First-principles data

| formula | symmetry | case | functional | remark | binding energy for Si$_{\mathrm{Hf}}^{2-}$ + Ti$_{\mathrm{Hf}}^{-}$ ⇌ (Si$_{\mathrm{Hf}}$-Ti$_{\mathrm{Hf}}$)$^{3-}$ (positive means attraction) [eV] |
|---|---|---|---|---|---|
| monoclinic hafnium oxide | P2$_1$/c | complex of substitutional Si on the Hf site and substitutional Ti on the Hf site (SiHf–TiHf) | DFT-r2SCAN | some electrons of Si_Hf–Ti_Hf(-3) may be the host's own; some electrons of Si_Hf(-2) may be the host's own | 0.06 |